HSE06 predicts that the complex formed by a La dopant on a Hf site and a Sn dopant on a Hf site in monoclinic hafnium oxide in P21/c, #14 (lowest-energy configuration for each charge state) (remark: not checked against measurements) has a lowest principal value of the elastic dipole (positive if it expands the crystal) (charge -1, Fermi level at the valence band top) of 13.2 eV, a middle principal value of the elastic dipole (positive if it expands the crystal) (charge -1, Fermi level at the valence band top) of 18.3 eV and a highest principal value of the elastic dipole (positive if it expands the crystal) (charge -1, Fermi level at the valence band top) of 30.8 eV.
r²SCAN predicts that interstitial Pt in α-quartz germanium dioxide (ground-state configuration along the migration path) (remark: a rival form or path lies close; not checked against measurements) has a lowest principal value of the elastic dipole (positive if it expands the crystal) (charge 0) of 3.0 eV, a middle principal value of the elastic dipole (positive if it expands the crystal) (charge 0) of 4.1 eV and a highest principal value of the elastic dipole (positive if it expands the crystal) (charge 0) of 8.4 eV.